DFT results

rev-vdW-DF2//r2SCAN+rVV10 predicts that Zn(acac)2 adsorbed on hydroxylated α-Al2O3(0001), with 15.3 bridging OH per nm² (coverage 0.73 per nm², intact) (remark: not checked against measurements) has an adsorption energy (negative if bound) of -1.75 eV.
RPA@PBEsol//r2SCAN+rVV10 predicts that HF on partially silylated alpha-cristobalite SiO2(101) with 2.4 OSiMe3 and 2.4 OH per nm² (molecular adsorbate, areal density 0.61 nm⁻²) (remark: not checked against measurements; one of several forms of this termination) has an adsorption energy (negative if bound) of -0.49 eV.
RPBE//rev-vdW-DF2 predicts that CO(ad) on Mo(110) precovered with the same species at an areal density of 7.1 nm⁻² (supercell area of 1.12 nm²) (remark: the same calculation in rev-vdW-DF2 missed its lab check on clean surfaces) has an adsorption energy (negative if bound) of -1.01 eV and a change in adsorption energy from the clean surface (positive if weaker) of 0.44 eV.
RPBE//rev-vdW-DF2 gives Hhfac adsorbed on Rh(211) (Hhfac: hexafluoroacetylacetone (enol)) (remark: the same calculation in rev-vdW-DF2 missed its lab check) an adsorption energy (negative if bound) of -0.41 eV and a formation energy (against H2O(g), CH4(g), HF(g) and H2(g)) of 10.92 eV.
HSE06-D3//r2SCAN+rVV10 predicts that TiCl4-adsorbed hydroxylated bixbyite Y2O3 (111) surface, 3.1 bridging OH groups/nm² (molecular adsorbate, areal density 0.52 nm⁻²) (remark: not checked against measurements; at best metastable, as a reacted form is lower in r2SCAN+rVV10) has an adsorption energy (negative if bound) of -3.69 eV.
RPBE//rev-vdW-DF2 gives N2 on Al/Ir-terminated IrAl(110) (remark: the same calculation in rev-vdW-DF2 missed its lab check) an adsorption energy (negative if bound) of -0.20 eV and a formation energy (against NH3(g) and H2(g)) of 1.41 eV.
rev-vdW-DF2 predicts that cyclic CH2CH2CH2CHCH adsorbed on the Ru(0001) surface (remark: this method missed its lab check) has an adsorption energy (negative if bound) of -1.54 eV and a formation energy (against CH4(g) and H2(g)) of 3.27 eV.
r2SCAN+rVV10//rev-vdW-DF2 predicts that CH3CH2CH3 adsorbed on the (131) surface of C54-phase TiSi2 with mixed Si/Ti termination (lattice parameters a < b < c) (remark: the same calculation in rev-vdW-DF2 missed its lab check) has an adsorption energy (negative if bound) of -0.74 eV and a formation energy (against CH4(g) and H2(g)) of 0.76 eV.
HSE06-D3//r2SCAN+rVV10 predicts that H2-adsorbed hydroxylated bixbyite In2O3 (111) surface, 3.4 bridging OH groups/nm² (molecular adsorbate, areal density 0.56 nm⁻²) (remark: not checked against measurements) has an adsorption energy (negative if bound) of -0.13 eV.
HSE06-D3//r2SCAN+rVV10 gives CH4/m-HfO2(001) (clean surface) (molecular adsorbate, areal density 0.95 nm⁻²) (remark: the surface is metastable, as it has a lower form) an adsorption energy (negative if bound) of -0.28 eV.
RPBE//rev-vdW-DF2 gives Cu(P(CH3)3)(acac) adsorbed on Al-terminated θ-CuAl2(001) (acac: acetylacetonate) (remark: the same calculation in rev-vdW-DF2 missed its lab check; a bond is so stretched that an adsorbate may be little more than its pieces) an adsorption energy (negative if bound) of -1.76 eV and a formation energy (against Cu(s), CH4(g), H2O(g), PH3(g) and H2(g)) of 6.35 eV.
rev-vdW-DF2 predicts that Al(CH3CH(CH2)CH3)F2 adsorbate on CoAl(110) with mixed Al/Co termination (remark: this method missed its lab check) has an adsorption energy (negative if bound) of -1.90 eV and a formation energy (against Al(s), CH4(g), HF(g) and H2(g)) of -2.03 eV.
rev-vdW-DF2//r2SCAN+rVV10 predicts that SiF4 adsorbed on Si(100)-(2×1) with one NH2 and one H per dimer, all NH2 on the same side of the row (molecular adsorbate, areal density 0.85 nm⁻²) (remark: not checked against measurements) has an adsorption energy (negative if bound) of -0.54 eV.
RPBE predicts that HCl on an otherwise clean Nb(110) surface (molecular adsorbate, areal density 0.81 nm⁻²) (remark: the same calculation in r2SCAN+rVV10 missed its lab check; at best metastable, as a reacted form is lower in r2SCAN+rVV10) has an adsorption energy (negative if bound) of -0.06 eV.
r2SCAN+rVV10 predicts that MoO2Cl2 on hydroxylated β-Ga2O3(010) with 5.8 μ1-OH and 5.8 bridging OH per nm² (molecular adsorbate, areal density 0.73 nm⁻²) (remark: not checked against measurements) has an adsorption energy (negative if bound) of -1.60 eV.
HSE06-D3//r2SCAN+rVV10 gives H2O2 adsorbed on a bare amorphous InGaZnO4 slab (molecular adsorbate, areal density 0.86 nm⁻²) (remark: not checked against measurements; one small patch, and a learned potential made the glass; at best metastable, as a reacted form is lower in r2SCAN+rVV10) an adsorption energy (negative if bound) of -1.32 eV.
r2SCAN+rVV10 gives HfCl4 adsorbed on clean tetragonal W2N(001) (β-Mo2N type) (molecular adsorbate, areal density 0.68 nm⁻²) (remark: this method missed its lab check; the surface is metastable, as it has a lower form) an adsorption energy (negative if bound) of -4.74 eV.
r2SCAN+rVV10 predicts that Cl2 adsorbed on bare monoclinic ZrO2(-111) (coverage 0.75 per nm², intact) (remark: not checked against measurements; at best metastable, as a reacted form is lower in r2SCAN+rVV10) has an adsorption energy (negative if bound) of -0.74 eV.
vdW-DF2 gives W(CO)6 on an otherwise clean Cu(111) surface (molecular adsorbate, areal density 1.14 nm⁻²) (remark: the same calculation in r2SCAN+rVV10 missed its lab check; at best metastable, as a reacted form is lower in r2SCAN+rVV10) an adsorption energy (negative if bound) of -0.35 eV.
RPBE//rev-vdW-DF2 gives SiBr2I2* on Si-terminated HfSi(210) (cell axes b < c < a) (remark: the same calculation in rev-vdW-DF2 missed its lab check; an adsorbate has partly split; some starts fell apart, so it may be short-lived) an adsorption energy (negative if bound) of -1.27 eV and a formation energy (against HBr(g), SiH4(g), HI(g) and H2(g)) of -3.74 eV.
rev-vdW-DF2 gives Si(OEt)4 adsorbed on bare Pt(111) (coverage 0.94 per nm², intact) (remark: the same calculation in r2SCAN+rVV10 missed its lab check) an adsorption energy (negative if bound) of -1.20 eV.
optB88-vdW//rev-vdW-DF2 gives Si3H8 adsorbed on Si-terminated tetragonal MoSi2(112) precovered with 16.9 Si per nm² (1.24 nm² cell) (remark: the same calculation in rev-vdW-DF2 missed its lab check on clean surfaces; the surface itself rearranges; the layer rearranges into a lower form than its reference; the layer has a lower arrangement that the search missed) an adsorption energy (negative if bound) of -0.74 eV and a change in adsorption energy from the clean surface (positive if weaker) of -0.09 eV.
r2SCAN+rVV10 predicts that SiMe3(NHSiMe3) adsorbed on β-Si3N4(0001) with 6.0 OH and 6.0 NH per nm² (coverage 0.67 per nm², intact) (remark: not checked against measurements; the surface is metastable, as it has a lower form) has an adsorption energy (negative if bound) of -0.86 eV.
rev-vdW-DF2 gives octafluorocyclobutane adsorbed on bare θ-TaN(0001), ending in Ta (coverage 1.12 per nm², intact) (remark: the same calculation in r2SCAN+rVV10 missed its lab check; the surface is metastable, as it has a lower form; at best metastable, as a reacted form is lower in r2SCAN+rVV10) an adsorption energy (negative if bound) of -0.26 eV.